Relaxed structures from a DFT study of Ni on Al's site in InAl7N8 (Cm)

They can include metastable forms and reference structures, such as a clean host or a free molecule. Learned potentials proposed many of the starting structures, and made any amorphous part.

A periodic cell (Al27In4N32Ni, charge -3), relaxed in r2SCAN with forces of up to 0.19 eV/Å left:
64
Lattice="-5.0701 6.3149 5.4776 5.0701 6.3149 -5.4776 -5.1002 6.3149 -5.4806" pbc="T T T"
In -0.047 12.625 -10.934
Al -0.162 11.056 -8.17
Ni -2.175 12.171 -7.514
N -0.697 9.389 -7.43
Al -2.592 9.562 -7.291
Al -2.636 15.754 -7.318
N -0.29 12.683 -7.216
In -5.017 12.611 -5.565
N -3.007 6.315 -5.464
N 1.907 6.317 -5.462
In 0.015 9.463 -5.471
N 2.118 9.484 -5.471
Al -5.104 15.741 -5.458
N -3.164 15.768 -5.452
Al -0.039 6.303 -5.437
Al -5.128 9.479 -5.441
N -3.18 9.466 -5.434
N -2.983 12.625 -5.311
N -0.706 7.769 -4.491
Al -2.567 7.897 -4.523
Al 2.525 7.881 -4.465
N -5.751 8.016 -4.456
N -5.748 10.947 -4.466
Al -2.537 11.063 -4.53
Al -2.536 14.184 -4.516
N -5.74 14.282 -4.478
N -5.71 17.201 -4.515
N -0.645 11.145 -4.431
N 1.695 4.546 -2.828
N 1.778 8.069 -2.82
N -3.208 4.686 -2.726
Al -0.107 4.743 -2.734
Al -5.115 7.913 -2.697
N -3.181 7.948 -2.728
Al -0.03 7.869 -2.74
Al -5.093 11.025 -2.728
N -3.183 11.016 -2.683
Al -0.002 11.053 -2.695
Al -5.08 14.188 -2.74
N -3.18 14.221 -2.691
N -0.806 6.316 -1.977
N -5.805 9.484 -1.947
N -0.713 12.627 -1.949
N -0.635 3.138 -1.79
Al -2.536 3.156 -1.819
Al -2.736 6.31 -1.815
Al -2.501 9.47 -1.807
N -0.603 9.47 -1.807
Al -7.586 12.64 -1.811
N -5.662 12.609 -1.815
Al -2.606 12.622 -1.824
In -5.044 9.478 0.01
N -2.94 9.47 0.016
Al -5.091 6.323 0.078
N -3.127 6.315 0.095
Al -2.521 4.734 0.98
Al -2.514 7.899 0.987
Al -7.667 11.035 0.954
Al -2.502 11.092 1.048
N -5.804 11.158 0.982
N -5.719 7.802 1.051
N -3.161 4.781 2.798
Al -5.068 7.893 2.787
N -3.156 7.866 2.799

A periodic cell (Al27In4N32Ni, charge -2, atomic moments summing to 1 μB), relaxed in r2SCAN with forces of up to 0.16 eV/Å left:
64
Lattice="-5.0701 6.3149 5.4776 5.0701 6.3149 -5.4776 -5.1002 6.3149 -5.4806" pbc="T T T"
Al -0.044 11.05 -8.184
N -0.737 9.469 -7.44
Al -2.635 9.502 -7.314
Ni -2.432 12.637 -7.349
N -0.376 12.63 -7.268
Al -2.636 15.758 -7.314
N -3.003 6.315 -5.473
N 1.907 6.315 -5.465
In 5.055 6.316 -5.47
In 0.007 9.475 -5.485
N 2.113 9.489 -5.485
In -5.028 12.63 -5.53
Al -0.039 6.315 -5.446
Al -5.129 9.478 -5.441
N -3.18 9.472 -5.449
Al -0.047 12.63 -5.438
Al -5.129 15.782 -5.441
N -3.181 15.789 -5.449
N -2.981 12.63 -5.324
N -0.699 7.783 -4.493
Al -2.566 7.898 -4.534
Al 2.521 7.895 -4.498
N -5.758 8.011 -4.462
N -5.753 10.952 -4.473
Al -2.546 11.057 -4.521
Al -2.546 14.203 -4.521
N -5.753 14.308 -4.473
N -5.758 17.25 -4.462
N -0.659 11.15 -4.447
N 1.804 4.599 -2.812
N 1.803 8.033 -2.814
N -3.174 4.701 -2.732
Al -0.029 4.744 -2.743
Al -5.115 7.895 -2.705
N -3.175 7.93 -2.731
Al -0.03 7.887 -2.744
Al -5.106 11.032 -2.731
N -3.195 11.021 -2.694
Al -0.009 11.063 -2.712
Al -5.106 14.229 -2.731
N -3.195 14.24 -2.694
N -0.748 6.315 -1.976
N -5.808 9.477 -1.962
N -0.725 12.63 -1.957
N -0.601 3.146 -1.805
Al -2.506 3.162 -1.826
Al -2.656 6.315 -1.822
Al -2.507 9.469 -1.826
N -0.602 9.485 -1.805
Al -7.591 12.63 -1.821
N -5.669 12.631 -1.82
Al -2.618 12.63 -1.835
In -5.064 9.47 -0.008
N -2.958 9.457 -0.007
N -3.14 6.316 0.056
Al -7.635 11.048 0.943
Al -2.528 4.742 0.963
N -5.728 7.796 1.031
Al -2.528 7.89 0.963
Al -2.549 11.05 0.98
N -5.768 11.162 0.985
N -3.168 4.773 2.778
Al -5.079 7.882 2.766
N -3.168 7.858 2.778

A periodic cell (Al27In4N32Ni, net moment 3 μB), relaxed in HSE06:
64
Lattice="-5.0701 6.3149 5.4776 5.0701 6.3149 -5.4776 -5.1002 6.3149 -5.4806" pbc="T T T"
Al -0.039 11.027 -8.205
N -0.735 9.47 -7.435
Al -2.625 9.47 -7.305
Ni -2.517 12.631 -7.312
N -0.551 12.63 -7.285
Al -2.625 15.791 -7.305
N -2.984 6.315 -5.475
N 1.918 6.315 -5.455
N -3.169 9.472 -5.453
In 0.001 9.472 -5.487
N 2.105 9.475 -5.473
N -3.169 15.789 -5.453
Al -0.036 6.315 -5.44
Al -5.124 9.474 -5.443
N -2.981 12.63 -5.44
Al -0.033 12.631 -5.426
Al -5.124 15.786 -5.444
N -0.677 7.787 -4.474
Al -2.556 7.892 -4.526
Al 2.536 7.895 -4.528
N -5.755 8.002 -4.472
N -5.754 10.947 -4.473
Al -2.547 11.042 -4.519
N -0.669 11.154 -4.466
Al -2.548 14.219 -4.519
N -5.754 14.313 -4.473
N -5.755 17.259 -4.472
N -3.192 4.716 -2.717
N 1.873 4.721 -2.735
Al -0.036 4.755 -2.727
Al -5.109 7.918 -2.727
N -3.191 7.914 -2.717
Al -0.036 7.876 -2.727
N 1.873 7.91 -2.735
Al -5.107 11.037 -2.728
N -3.19 11.031 -2.712
Al -0.022 11.067 -2.721
Al -5.107 14.224 -2.728
N -3.19 14.23 -2.712
N -0.731 6.315 -1.959
N -5.805 9.476 -1.958
N -0.72 12.63 -1.958
Al -2.507 3.159 -1.826
N -0.588 3.158 -1.814
Al -2.624 6.315 -1.824
Al -2.507 9.472 -1.826
N -0.588 9.473 -1.814
Al -7.586 12.63 -1.828
N -5.666 12.631 -1.815
Al -2.611 12.63 -1.831
N -3.15 6.315 0.036
In 0.014 6.316 -0.015
In -5.069 9.474 -0.01
N -2.965 9.471 0.004
In -10.16 12.63 -0.008
Al -2.535 4.735 0.959
N -5.739 7.792 1.012
Al -2.535 7.897 0.959
Al -7.626 11.054 0.952
Al -2.534 11.052 0.95
N -5.747 11.158 1.003
N -3.175 4.758 2.769
Al -5.091 7.879 2.756
N -3.175 7.873 2.769

A periodic cell (Al27In4N32Ni, charge -1, net moment 2 μB), relaxed in HSE06 with forces of up to 0.11 eV/Å left:
64
Lattice="-5.0701 6.3149 5.4776 5.0701 6.3149 -5.4776 -5.1002 6.3149 -5.4806" pbc="T T T"
Al -0.041 11.048 -8.194
N -0.738 9.475 -7.437
Al -2.635 9.475 -7.324
Ni -2.53 12.603 -7.306
N -0.479 12.631 -7.273
Al -2.632 15.773 -7.315
N -2.998 6.319 -5.475
N 1.913 6.316 -5.458
N -3.172 9.481 -5.456
In -0.001 9.474 -5.489
N 2.104 9.485 -5.476
In -5.066 12.633 -5.501
N -3.174 15.79 -5.451
Al -0.037 6.317 -5.443
Al -5.125 9.476 -5.44
Al -0.034 12.635 -5.438
Al -5.125 15.786 -5.443
N -2.988 12.646 -5.34
N -0.686 7.788 -4.484
Al -2.559 7.899 -4.534
Al 2.527 7.901 -4.511
N -5.755 8.004 -4.467
N -5.753 10.95 -4.471
Al -2.546 11.061 -4.508
N -0.659 11.153 -4.46
Al -2.545 14.217 -4.502
N -5.755 14.314 -4.471
N -5.754 17.257 -4.471
N 1.838 4.64 -2.807
N 1.849 7.963 -2.774
N -3.181 4.713 -2.724
Al -0.028 4.744 -2.744
Al -5.112 7.899 -2.713
N -3.181 7.919 -2.728
Al -0.021 7.883 -2.738
Al -5.105 11.031 -2.727
N -3.191 11.024 -2.698
Al -0.015 11.068 -2.718
Al -5.105 14.233 -2.728
N -3.191 14.244 -2.692
N -0.723 6.313 -1.965
N -5.806 9.474 -1.959
N -0.723 12.63 -1.958
Al -2.505 3.166 -1.82
N -0.592 3.153 -1.809
Al -2.627 6.317 -1.827
Al -2.504 9.467 -1.831
N -0.591 9.478 -1.812
Al -7.588 12.627 -1.825
N -5.666 12.632 -1.82
Al -2.616 12.633 -1.829
N -3.136 6.314 0.042
In -5.07 9.476 -0.012
N -2.966 9.455 -0.013
In -0.004 12.632 -0.003
Al -2.542 11.038 0.948
Al -7.632 11.054 0.946
Al -2.531 4.737 0.962
N -5.728 7.8 1.02
Al -2.532 7.893 0.958
N -5.76 11.161 0.989
N -3.17 4.764 2.774
Al -5.086 7.879 2.761
N -3.171 7.857 2.77

A periodic cell (Al27In4N32Ni, charge -2, net moment 1 μB), relaxed in HSE06 with forces of up to 0.11 eV/Å left:
64
Lattice="-5.0701 6.3149 5.4776 5.0701 6.3149 -5.4776 -5.1002 6.3149 -5.4806" pbc="T T T"
In -0.041 12.625 -10.944
Al -0.041 11.045 -8.174
N -0.717 9.453 -7.429
Al -2.619 9.501 -7.308
N -0.375 12.626 -7.253
Al -2.64 15.753 -7.324
Ni -2.412 12.29 -7.223
N -3.003 6.31 -5.467
N 1.916 6.309 -5.462
In 0.014 9.464 -5.473
N 2.115 9.486 -5.486
In -5.038 12.63 -5.525
Al -0.032 6.309 -5.439
Al -5.127 9.473 -5.432
N -3.178 9.462 -5.444
Al -0.03 12.625 -5.428
Al -5.123 15.774 -5.434
N -3.174 15.784 -5.449
N -2.986 12.636 -5.291
N -0.699 7.776 -4.49
Al -2.565 7.89 -4.526
Al 2.518 7.899 -4.487
N -5.758 8.001 -4.46
N -5.748 10.952 -4.47
Al -2.539 11.051 -4.517
Al -2.542 14.207 -4.504
N -5.749 14.3 -4.468
N -5.756 17.246 -4.459
N -0.649 11.14 -4.443
N 1.789 4.57 -2.842
N 1.801 8.038 -2.816
N -3.171 4.694 -2.729
Al -0.044 4.741 -2.744
Al -5.123 7.887 -2.699
N -3.182 7.92 -2.727
Al -0.017 7.879 -2.738
Al -5.099 11.023 -2.727
N -3.187 11.012 -2.686
Al -0.003 11.054 -2.708
Al -5.096 14.219 -2.727
N -3.185 14.233 -2.685
N -0.752 6.31 -1.968
N -5.805 9.472 -1.953
N -0.712 12.624 -1.951
N -0.595 3.141 -1.8
Al -2.501 3.158 -1.822
Al -2.662 6.309 -1.816
Al -2.503 9.456 -1.826
N -0.6 9.48 -1.796
Al -7.581 12.626 -1.814
N -5.658 12.623 -1.814
Al -2.608 12.623 -1.832
N -2.96 9.446 -0.01
In -5.062 9.467 -0.007
N -3.126 6.31 0.067
Al -7.636 11.041 0.945
Al -2.526 4.732 0.972
N -5.722 7.794 1.032
Al -2.525 7.888 0.973
Al -2.547 11.034 0.959
N -5.77 11.154 0.983
N -3.16 4.775 2.788
N -3.158 7.85 2.788
Al -5.07 7.878 2.769

A periodic cell (Al27In4N32Ni, charge +3), relaxed in HSE06:
64
Lattice="-5.0701 6.3149 5.4776 5.0701 6.3149 -5.4776 -5.1002 6.3149 -5.4806" pbc="T T T"
Al -0.039 10.951 -8.236
N -0.73 9.446 -7.419
Ni -2.501 12.619 -7.309
N -0.678 12.619 -7.285
Al -2.59 9.407 -7.246
N -2.934 12.618 -5.609
N -2.961 6.305 -5.468
N 1.919 6.304 -5.465
N 2.112 9.449 -5.451
In 0.013 9.453 -5.474
Al -0.037 6.304 -5.443
N -3.17 9.443 -5.442
Al -5.122 9.46 -5.444
Al -0.028 12.619 -5.353
Al -5.121 15.777 -5.444
N -3.169 15.795 -5.44
Al 2.573 7.85 -4.587
N -0.654 7.775 -4.453
Al -2.547 7.865 -4.509
N -5.748 7.982 -4.479
N -5.735 10.937 -4.471
Al -2.525 10.949 -4.505
N -0.678 11.134 -4.463
N -5.736 14.301 -4.471
Al -2.526 14.287 -4.505
N -5.748 17.256 -4.48
Al -5.109 7.972 -2.758
N -3.211 4.718 -2.692
Al -0.099 4.758 -2.7
N 1.919 4.826 -2.657
Al -0.1 7.85 -2.699
N 1.919 7.782 -2.656
N -3.211 7.889 -2.692
Al -5.101 11.04 -2.72
N -3.185 11.027 -2.733
Al -0.024 11.053 -2.71
Al -5.1 14.198 -2.721
N -3.184 14.211 -2.732
N -0.708 12.619 -1.953
N -0.749 6.304 -1.928
N -5.801 9.477 -1.941
Al -2.509 3.143 -1.815
N -0.577 3.16 -1.812
Al -2.636 6.303 -1.8
N -0.578 9.448 -1.811
Al -7.661 9.517 -1.767
Al -2.51 9.466 -1.817
Al -7.573 12.619 -1.821
N -5.662 12.619 -1.813
Al -2.594 12.619 -1.844
N -3.176 6.304 0.044
In -0.028 6.304 0
In -5.057 9.469 0.003
N -2.958 9.473 0.026
In -10.128 12.619 -0.018
Al -2.497 11.072 0.89
Al -2.531 4.717 0.966
N -5.748 7.79 1.014
Al -2.532 7.892 0.966
Al -7.618 11.06 0.968
N -5.725 11.148 1.024
N -3.175 4.728 2.767
Al -5.093 7.869 2.767
N -3.175 7.881 2.768

A periodic cell (Al27In4N32Ni, charge -3), relaxed in HSE06:
64
Lattice="-5.0701 6.3149 5.4776 5.0701 6.3149 -5.4776 -5.1002 6.3149 -5.4806" pbc="T T T"
Al -0.049 11.01 -8.189
Ni -2.168 13.048 -7.595
N -0.741 9.439 -7.434
Al -2.645 9.486 -7.326
Al -2.619 15.706 -7.309
N -0.288 12.549 -7.228
Al -0.049 6.307 -5.451
In 5.042 6.302 -5.466
In 0.015 9.447 -5.482
N -3.171 9.475 -5.461
N 2.114 9.459 -5.47
Al -0.044 12.603 -5.41
N -3.189 15.775 -5.448
N -2.984 12.618 -5.308
N -0.739 7.771 -4.51
Al -2.605 7.89 -4.533
N -5.712 8.039 -4.529
N -5.744 10.967 -4.494
Al -2.545 11.056 -4.521
Al -2.544 14.182 -4.531
N -5.751 14.284 -4.485
N -5.754 17.228 -4.472
Al 2.562 7.834 -4.436
N -0.656 11.115 -4.437
N 1.768 4.541 -2.827
Al -0.042 4.738 -2.754
N 1.695 8.059 -2.824
Al -5.094 11.043 -2.751
N -3.181 4.661 -2.739
Al -5.235 7.862 -2.706
N -3.217 7.925 -2.736
Al -0.107 7.867 -2.747
N -3.19 11.013 -2.696
Al -0.009 11.037 -2.703
Al -5.104 14.214 -2.742
N -3.192 14.227 -2.693
N -0.806 6.294 -1.981
N -5.789 9.523 -1.962
N -0.722 12.615 -1.957
Al -2.509 3.141 -1.813
N -0.612 3.138 -1.816
Al -2.742 6.301 -1.821
Al -2.541 9.452 -1.825
N -0.639 9.474 -1.802
Al -7.596 12.604 -1.818
N -5.673 12.628 -1.829
Al -2.618 12.618 -1.835
In 0.091 6.313 -0.098
Al -0.013 3.184 0.012
N -2.966 9.444 -0.001
Al -0.039 9.447 0.03
In -5.065 9.464 -0.012
N -8.093 12.611 0.004
N -3.175 12.614 0.002
N -3.139 6.297 0.083
Al -7.644 11.03 0.943
Al -2.523 4.716 0.97
N -5.721 7.791 1.034
Al -2.529 7.877 0.966
Al -2.552 11.056 1.008
N -5.781 11.153 0.97
N -3.165 4.748 2.789
N -3.166 7.83 2.786
Al -5.078 7.874 2.77

A periodic cell (Al27In4N32Ni, charge +1, net moment 4 μB), relaxed in HSE06 with forces of up to 0.10 eV/Å left:
64
Lattice="-5.0701 6.3149 5.4776 5.0701 6.3149 -5.4776 -5.1002 6.3149 -5.4806" pbc="T T T"
Al -0.037 11.026 -8.207
N -0.737 9.47 -7.436
Ni -2.531 12.63 -7.356
Al -2.622 9.463 -7.3
N -0.557 12.63 -7.287
Al -2.622 15.797 -7.3
N -2.985 6.315 -5.474
N 1.914 6.316 -5.452
Al -5.125 9.455 -5.452
N -3.178 9.46 -5.453
In -0.008 9.473 -5.49
N 2.101 9.486 -5.466
Al -5.125 15.806 -5.452
N -3.178 15.8 -5.453
Al -0.039 6.315 -5.442
N -2.933 12.63 -5.428
Al -0.024 12.63 -5.443
N -0.669 7.789 -4.472
Al -2.549 7.883 -4.526
Al 2.54 7.894 -4.538
N -5.755 7.998 -4.472
N -5.727 10.943 -4.472
Al -2.566 10.983 -4.487
N -0.69 11.164 -4.481
N -5.727 14.318 -4.472
Al -2.566 14.278 -4.487
N -5.755 17.263 -4.472
N -3.185 4.722 -2.716
Al -0.029 4.741 -2.732
N 1.884 4.722 -2.736
Al -5.107 7.92 -2.73
N -3.185 7.909 -2.716
Al -0.029 7.89 -2.732
N 1.884 7.91 -2.736
Al -5.104 11.034 -2.709
N -3.191 11.025 -2.7
Al -0.031 11.076 -2.722
Al -5.104 14.226 -2.709
N -3.191 14.236 -2.7
N -0.7 6.316 -1.961
N -5.807 9.476 -1.958
N -0.722 12.63 -1.955
Al -2.505 3.168 -1.819
N -0.586 3.153 -1.819
Al -2.616 6.315 -1.831
Al -2.505 9.463 -1.819
N -0.586 9.478 -1.819
Al -7.594 12.63 -1.825
N -5.671 12.63 -1.821
Al -2.611 12.631 -1.823
N -3.142 6.316 0.031
In -0.064 6.316 -0.009
In -5.078 9.473 -0.012
N -2.969 9.46 0.012
In -10.159 12.63 -0.012
Al -2.53 11.052 0.939
Al -2.538 4.736 0.959
N -5.76 7.782 0.997
Al -2.538 7.896 0.959
Al -7.619 11.063 0.951
N -5.739 11.156 1.006
N -3.176 4.756 2.756
Al -5.101 7.87 2.756
N -3.176 7.875 2.756

A periodic cell (Al27In4N32Ni, charge +1, net moment 2 μB), relaxed in HSE06 with forces of up to 0.11 eV/Å left:
64
Lattice="-5.0701 6.3149 5.4776 5.0701 6.3149 -5.4776 -5.1002 6.3149 -5.4806" pbc="T T T"
Al -0.056 10.997 -8.219
N -0.739 9.461 -7.432
Al -2.622 9.454 -7.294
Ni -2.539 12.63 -7.311
N -0.606 12.63 -7.264
Al -2.622 15.807 -7.294
N -2.983 6.316 -5.478
N 1.911 6.315 -5.46
In 0.001 9.467 -5.486
N 2.106 9.476 -5.47
N -2.935 12.63 -5.462
Al -0.043 6.316 -5.442
Al -5.122 9.473 -5.447
N -3.171 9.467 -5.45
Al -0.03 12.63 -5.39
Al -5.122 15.788 -5.447
N -3.171 15.794 -5.45
N -0.677 7.789 -4.47
Al -2.56 7.884 -4.525
Al 2.538 7.888 -4.547
N -5.759 7.998 -4.478
N -5.738 10.954 -4.48
Al -2.535 11.014 -4.508
N -0.665 11.149 -4.463
Al -2.535 14.247 -4.508
N -5.738 14.307 -4.48
N -5.759 17.262 -4.478
N -3.21 4.73 -2.706
N 1.892 4.735 -2.728
Al -0.043 4.756 -2.729
Al -5.126 7.949 -2.742
N -3.21 7.901 -2.706
Al -0.043 7.875 -2.729
N 1.892 7.896 -2.728
Al -5.106 11.043 -2.727
N -3.19 11.031 -2.716
Al -0.021 11.066 -2.717
Al -5.105 14.217 -2.726
N -3.189 14.229 -2.716
N -0.726 6.315 -1.958
N -5.809 9.485 -1.954
N -0.717 12.63 -1.958
Al -2.51 3.16 -1.823
N -0.585 3.166 -1.817
Al -2.616 6.316 -1.822
Al -2.51 9.471 -1.823
N -0.584 9.465 -1.817
Al -7.584 12.63 -1.831
N -5.665 12.63 -1.818
Al -2.606 12.63 -1.832
N -3.158 6.315 0.029
In 0.008 6.316 -0.025
In -5.069 9.479 -0.008
N -2.964 9.47 0.008
In -10.155 12.63 -0.015
Al -2.532 11.058 0.931
Al -2.534 4.737 0.956
N -5.735 7.797 1.014
Al -2.534 7.894 0.956
Al -7.63 11.062 0.952
N -5.747 11.157 1.008
N -3.173 4.756 2.761
Al -5.091 7.88 2.761
N -3.173 7.876 2.761

A periodic cell (Al27In4N32Ni, charge +3), relaxed in DD-RSH-CAM with forces of up to 0.10 eV/Å left:
64
Lattice="-5.0701 6.3149 5.4776 5.0701 6.3149 -5.4776 -5.1002 6.3149 -5.4806" pbc="T T T"
Al -0.034 10.945 -8.237
N -0.731 9.446 -7.422
Ni -2.495 12.62 -7.316
N -0.624 12.619 -7.273
Al -2.591 9.41 -7.245
N -2.912 12.621 -5.639
N -2.963 6.304 -5.469
N 1.919 6.304 -5.466
In 0.01 9.452 -5.474
Al -0.039 6.304 -5.444
N -3.169 9.443 -5.44
N 2.112 9.449 -5.448
Al -5.125 9.46 -5.443
Al -5.125 15.778 -5.442
N -3.169 15.797 -5.439
Al -0.03 12.619 -5.346
Al 2.571 7.85 -4.588
N -0.657 7.772 -4.453
Al -2.547 7.861 -4.512
N -5.751 7.984 -4.476
N -5.734 10.936 -4.471
Al -2.525 10.949 -4.507
N -0.68 11.134 -4.459
N -5.734 14.301 -4.471
Al -2.526 14.288 -4.507
N -5.75 17.254 -4.475
Al -5.105 7.978 -2.76
N -3.205 4.719 -2.691
Al -0.107 4.76 -2.701
N 1.906 4.832 -2.658
Al -0.107 7.847 -2.701
N 1.907 7.774 -2.655
N -3.207 7.89 -2.691
Al -5.102 11.04 -2.721
N -3.184 11.028 -2.736
Al -0.024 11.056 -2.709
Al -5.102 14.197 -2.72
N -3.185 14.21 -2.735
N -0.709 12.619 -1.953
N -0.75 6.304 -1.928
N -5.8 9.477 -1.944
Al -2.511 3.139 -1.813
N -0.58 3.159 -1.811
Al -2.634 6.304 -1.799
N -0.579 9.45 -1.811
Al -7.66 9.513 -1.767
Al -2.512 9.469 -1.814
Al -7.577 12.619 -1.821
N -5.667 12.618 -1.815
Al -2.595 12.619 -1.845
N -3.173 6.304 0.045
In -0.029 6.304 -0.001
In -5.06 9.469 0.004
N -2.958 9.474 0.029
In -10.134 12.619 -0.016
Al -2.498 11.073 0.89
Al -2.532 4.715 0.968
N -5.751 7.788 1.019
Al -2.532 7.893 0.968
Al -7.618 11.062 0.966
N -5.727 11.151 1.024
N -3.175 4.723 2.769
Al -5.094 7.867 2.768
N -3.176 7.886 2.768

A periodic cell (Al27In4N32Ni, charge +3), relaxed in DD-RSH-CAM with forces of up to 0.14 eV/Å left:
64
Lattice="-5.0701 6.3149 5.4776 5.0701 6.3149 -5.4776 -5.1002 6.3149 -5.4806" pbc="T T T"
Al -0.027 10.95 -8.235
N -0.74 9.444 -7.42
Ni -2.589 12.619 -7.356
Al -2.616 9.432 -7.283
N -0.458 12.619 -7.262
Al -2.617 15.806 -7.284
N 1.929 6.304 -5.466
In 0.003 9.462 -5.49
N 2.093 9.466 -5.46
N -3.167 9.445 -5.446
Al -5.119 9.451 -5.449
N -2.881 12.619 -5.422
Al -5.12 15.787 -5.45
N -3.167 15.791 -5.446
Al 2.553 7.883 -4.56
N -0.689 7.719 -4.45
Al -2.593 7.855 -4.527
N -5.754 7.993 -4.473
N -5.726 10.918 -4.461
Al -2.567 10.956 -4.466
N -0.691 11.142 -4.463
N -5.726 14.32 -4.461
Al -2.567 14.281 -4.466
N -5.753 17.245 -4.473
Al -5.096 7.972 -2.759
N -3.194 4.722 -2.7
Al -0.031 4.733 -2.697
N 1.888 4.719 -2.746
N -3.193 7.886 -2.7
Al -0.033 7.873 -2.701
N 1.888 7.889 -2.746
Al -5.097 11.028 -2.713
N -3.191 11.01 -2.693
Al -0.022 11.059 -2.7
Al -5.097 14.21 -2.712
N -3.191 14.228 -2.693
N -0.715 12.619 -1.963
N -0.685 6.304 -1.942
N -5.811 9.479 -1.943
Al -2.507 3.149 -1.809
N -0.588 3.152 -1.816
Al -2.603 6.304 -1.811
Al -2.506 9.459 -1.81
N -0.588 9.455 -1.816
Al -7.593 12.619 -1.822
N -5.666 12.619 -1.828
Al -2.592 12.619 -1.841
In -0.084 6.304 0.03
In -5.065 9.458 -0.016
N -2.977 9.458 0.018
N -8.069 12.618 -0.001
Al -5.052 12.62 -0.035
In -0.002 12.619 -0.01
Al -5.035 6.304 0.108
N -3.115 6.305 0.051
Al -2.516 11.041 0.919
Al -2.528 4.704 0.98
N -5.761 7.784 1.015
Al -2.527 7.904 0.981
Al -7.668 11.067 0.951
N -5.761 11.203 1.03
N -3.177 4.739 2.765
Al -5.091 7.864 2.778
N -3.177 7.869 2.766

A periodic cell (Al27In4N32Ni, charge +2, net moment 1 μB), relaxed in DD-RSH-CAM with forces of up to 0.12 eV/Å left:
64
Lattice="-5.0701 6.3149 5.4776 5.0701 6.3149 -5.4776 -5.1002 6.3149 -5.4806" pbc="T T T"
Al -0.039 11.025 -8.207
N -0.736 9.463 -7.433
Al -2.623 9.459 -7.3
Ni -2.527 12.631 -7.341
N -0.58 12.631 -7.269
Al -2.623 15.804 -7.3
N -3.007 6.316 -5.477
N 1.931 6.316 -5.461
In -0.001 9.476 -5.501
N 2.094 9.479 -5.459
Al -5.121 9.459 -5.447
N -3.167 9.46 -5.446
N -2.95 12.631 -5.412
Al -5.121 15.803 -5.447
N -3.167 15.802 -5.446
N -0.687 7.733 -4.46
Al -2.596 7.871 -4.522
Al 2.546 7.899 -4.533
N -5.755 8.005 -4.466
N -5.732 10.937 -4.473
Al -2.564 10.984 -4.474
N -0.688 11.151 -4.466
N -5.732 14.325 -4.473
Al -2.564 14.278 -4.474
N -5.755 17.257 -4.466
N -3.193 4.725 -2.707
Al -0.017 4.749 -2.704
N 1.884 4.732 -2.73
Al -5.109 7.922 -2.729
N -3.193 7.908 -2.707
Al -0.017 7.883 -2.704
N 1.884 7.9 -2.73
Al -5.099 11.035 -2.723
N -3.191 11.025 -2.696
Al -0.019 11.073 -2.712
Al -5.099 14.227 -2.723
N -3.191 14.237 -2.695
N -0.706 6.316 -1.96
N -5.806 9.484 -1.955
N -0.719 12.631 -1.969
Al -2.508 3.166 -1.813
N -0.588 3.161 -1.819
Al -2.619 6.316 -1.831
Al -2.507 9.466 -1.813
N -0.588 9.471 -1.819
Al -7.599 12.631 -1.822
N -5.669 12.631 -1.831
Al -2.596 12.631 -1.837
Al -5.078 6.316 0.037
N -3.138 6.316 0.037
In -0.094 6.316 -0.008
In -5.071 9.471 -0.024
N -2.976 9.469 0.019
Al -5.045 12.631 -0.041
In -0.013 12.631 -0.013
Al -2.524 11.048 0.945
Al -2.54 4.731 0.97
N -5.758 7.796 1.011
Al -2.539 7.901 0.97
Al -7.667 11.076 0.956
N -5.758 11.214 1.018
N -3.174 4.755 2.763
Al -5.089 7.874 2.766
N -3.174 7.877 2.763

A periodic cell (Al27In4N32Ni, charge +1, net moment 2 μB), relaxed in DD-RSH-CAM with forces of up to 0.18 eV/Å left:
64
Lattice="-5.0701 6.3149 5.4776 5.0701 6.3149 -5.4776 -5.1002 6.3149 -5.4806" pbc="T T T"
Al -0.037 11.017 -8.212
N -0.734 9.468 -7.44
Ni -2.538 12.63 -7.356
Al -2.621 9.461 -7.305
N -0.577 12.63 -7.277
Al -2.621 15.799 -7.305
N -2.985 6.315 -5.475
N 1.919 6.316 -5.453
N -3.168 9.466 -5.452
In -0.007 9.474 -5.49
N 2.104 9.484 -5.468
N -3.168 15.795 -5.452
Al -0.037 6.315 -5.442
Al -5.117 9.461 -5.448
N -2.958 12.63 -5.415
Al -0.025 12.63 -5.428
Al -5.117 15.8 -5.448
N -0.671 7.789 -4.477
Al -2.547 7.882 -4.529
Al 2.539 7.9 -4.539
N -5.755 8.002 -4.472
N -5.731 10.943 -4.473
Al -2.55 10.991 -4.478
N -0.681 11.162 -4.473
N -5.731 14.318 -4.473
Al -2.55 14.27 -4.478
N -5.756 17.259 -4.472
N -3.189 4.724 -2.716
Al -0.032 4.74 -2.741
N 1.882 4.727 -2.736
Al -5.107 7.929 -2.734
N -3.189 7.907 -2.716
Al -0.032 7.891 -2.741
N 1.882 7.904 -2.736
Al -5.103 11.037 -2.714
N -3.19 11.025 -2.697
Al -0.028 11.074 -2.721
Al -5.103 14.223 -2.714
N -3.19 14.236 -2.697
N -0.707 6.315 -1.978
N -5.804 9.478 -1.963
N -0.719 12.63 -1.956
Al -2.504 3.168 -1.816
N -0.586 3.157 -1.816
Al -2.619 6.316 -1.838
Al -2.504 9.463 -1.816
N -0.585 9.474 -1.816
Al -7.59 12.63 -1.823
N -5.668 12.63 -1.821
Al -2.606 12.63 -1.824
N -3.139 6.315 0.031
In -0.093 6.315 -0.023
In -5.077 9.472 -0.013
N -2.966 9.462 0.01
In -10.162 12.63 -0.008
Al -2.531 11.046 0.938
Al -7.617 11.064 0.948
Al -2.541 4.73 0.963
N -5.751 7.784 1.005
Al -2.541 7.901 0.963
N -5.741 11.157 1.001
N -3.176 4.757 2.761
Al -5.098 7.872 2.757
N -3.176 7.874 2.761
